First-principles data

Crystal	Space group	Theory	Result
CaPt	P63/mmc	r²SCAN	volume per atom 24 A^3/atom
Na2Ni3As3	P-6m2	r2SCAN+rVV10	net magnetic moment μ 0.0 Bohr magnetons per atom
tetragonal RbSH	P4/nmm	r2SCAN+rVV10	net magnetic moment μ 0.0 Bohr magnetons per atom
tetragonal BaI2F	P4/nmm	rev-vdW-DF2	volume per atom 34 A^3/atom